DFT results

formula & space group & case & functional & Seebeck coefficient at 900 K (doping 1e+18 per cm³) [μV/K] & Seebeck coefficient at 900 K (doping 1e+19 per cm³) [μV/K] & Seebeck coefficient at 900 K (doping 1e+20 per cm³) [μV/K] \\
\hline
KMgCl$_{3}$ & No. 127 & n-type carriers & r2SCAN + SOC & -526 & -330 & -150 \\